Within r2SCAN+rVV10, (cyclopentadienyl)tris(dimethylamido)hafnium adsorbed on a full inhibitor layer of butylamine (bound by BuNH2 → C4H10N* + ½ H2; 6.1 per nm²), less one molecule per cell, on Cu (111), bare (1.48 nm² cell) (remark: not checked against measurements) is found to have an E_ads of the molecule (negative = bound) of -0.56 eV.

Within r2SCAN+rVV10, (dimethylamino)trimethylsilane adsorbed on Ru(0001)-(1×1)-H with H in fcc sites (1.01 nm² cell) (remark: not checked against measurements) is found to have an E_ads of the molecule (negative = bound) of -0.71 eV.

(2,4-dimethylpentadienyl)(ethylcyclopentadienyl)ruthenium adsorbed on OH- and NH-terminated β-Si3N4(0001) (6.0 OH/nm², 6.0 NH/nm²) (1.50 nm² cell) was studied in HSE06-D3(BJ)//r2SCAN+rVV10 (remark: not checked against measurements; the slab has a lower form), where its E_ads of the molecule (negative = bound) equals -1.06 eV.

MoCl5 adsorbed on a full inhibitor layer of aniline (bound by aniline → C6H6N* + H*; 1.7 per nm²) on clean, unfunctionalized surface of amorphous HfO2 (1.19 nm² cell) was studied in HSE06-D3(BJ)//r2SCAN+rVV10 (remark: not checked against measurements; includes a rearrangement of the surface; one patch of a glass that a learned potential made), where its E_ads of the molecule (negative = bound) equals -2.78 eV.

Within rev-vdW-DF2//r2SCAN+rVV10, ZrCl4 adsorbed on W (110), bare (1.13 nm² cell) (remark: this method missed its lab check on desorption; the adsorbed molecule has a nearly broken bond) is found to have an E_ads of the molecule (negative = bound) of -3.03 eV.

Within optB88-vdW//r2SCAN+rVV10, (1,3-cyclohexadiene)(p-cymene)ruthenium adsorbed on a full inhibitor layer of acetic acid (bound by AcOH + OH* → C2H3O2* + H2O; 3.4 per nm²), less one molecule per cell, on amorphous SiO2 with 4.1 OH per nm² (1.45 nm² cell) (remark: not checked against measurements; one patch of a glass that a learned potential made; the slab has a lower form) is found to have an E_ads of the molecule (negative = bound) of -1.21 eV.

Bis(ethylcyclopentadienyl)ruthenium adsorbed on a full inhibitor layer of butanethiol (bound by BuSH + OH* → C4H9S* + H2O; 5.6 per nm²) on Cu2O(100) with 5.6 bridging OH per nm² (a model of copper's native oxide) (1.43 nm² cell) was studied in optB88-vdW//r2SCAN+rVV10 (remark: not checked against measurements; crowded by its periodic images), where its E_ads of the molecule (negative = bound) equals -0.73 eV.

Within HSE06-D3(BJ)//r2SCAN+rVV10, MoO2Cl2 adsorbed on hydroxylated m-ZrO2(-111) slab carrying 4.5 bridging OH per nm² (1.33 nm² cell) (remark: not checked against measurements; includes a rearrangement of the surface) is found to have an E_ads of the molecule (negative = bound) of -2.89 eV.

Bis(ethylcyclopentadienyl)ruthenium adsorbed on a full inhibitor layer of (dimethylamino)trimethylsilane (bound by SiMe3(NMe2) → SiC5H14N* + ½ H2; 2.0 per nm²) on bare Mo(110) (1.54 nm² cell) was studied in optB88-vdW//r2SCAN+rVV10 (remark: not checked against measurements; the adsorbed precursor has a lower state, perhaps behind a barrier), where its E_ads of the molecule (negative = bound) equals -0.95 eV.

Within optB88-vdW//r2SCAN+rVV10, tricarbonyl(cycloheptatriene)molybdenum adsorbed on amorphous MoO3 slab with a surface OH density of 4.1 per nm², modeling the native oxide on molybdenum (1.46 nm² cell) (remark: not checked against measurements; an electron probably moves on adsorption; one patch of a glass that a learned potential made) is found to have an E_ads of the molecule (negative = bound) of -1.36 eV.

Within optB88-vdW//r2SCAN+rVV10, tetrakis(ethylmethylamido)hafnium adsorbed on amorphous Ta2O5 with 4.7 OH per nm² (1.27 nm² cell) (remark: not checked against measurements; crowded by its periodic images; one patch of a glass that a learned potential made; the slab has a lower form) is found to have an E_ads of the molecule (negative = bound) of -2.23 eV.

Within rev-vdW-DF2//r2SCAN+rVV10, tricarbonyl(cycloheptatriene)molybdenum adsorbed on a full inhibitor layer of bis(dimethylamino)dimethylsilane (bound by SiMe2(NMe2)2 + H* → SiC4H12N* + C2H7N; 1.8 per nm²), less one molecule per cell, on amorphous Al2O3 with 7.2 OH per nm² (1.11 nm² cell) (remark: not checked against measurements; includes a rearrangement of the surface; one patch of a glass that a learned potential made; the slab has a lower form) is found to have an E_ads of the molecule (negative = bound) of -0.87 eV.

Within r2SCAN+rVV10, bis(ethylcyclopentadienyl)ruthenium adsorbed on a full inhibitor layer of N,N-dimethylaniline (bound by PhNMe2 → C8H10N* + ½ H2; 2.2 per nm²), less one molecule per cell, on bare TiN(100) (1.78 nm² cell) (remark: not checked against measurements; its electronic state is in doubt) is found to have an E_ads of the molecule (negative = bound) of -1.37 eV.

Within rev-vdW-DF2//r2SCAN+rVV10, tetrakis(dimethylamido)hafnium adsorbed on disordered RuO2 layer on Ru(0001), with 3.8 OH per nm² (a model of ruthenium's native oxide) (1.57 nm² cell) (remark: not checked against measurements; a structure isn't fully relaxed; includes a change of the surface's moments; includes a rearrangement of the surface; its electronic state is in doubt; one patch of a glass that a learned potential made) is found to have an E_ads of the molecule (negative = bound) of -3.02 eV.

Within optB88-vdW//r2SCAN+rVV10, (dimethylamino)trimethylsilane adsorbed on Si0.5Ge0.5(100), with OH on each dimer's Si and H on its Ge, on alternate sides of the row (1.22 nm² cell) (remark: not checked against measurements; one random arrangement of the alloy) is found to have an E_ads of the molecule (negative = bound) of -0.99 eV.